Compound; Space group; System; Method; Density of states within about 0.4 eV of the Fermi level [states/eV per atom]
MoSi2-type Au2Al; I4/mmm; -; r2SCAN+SOC; 0.225
Ca3Mg3Pd5AuGa6; P31m; pair in the middle configuration; HISS; 0.324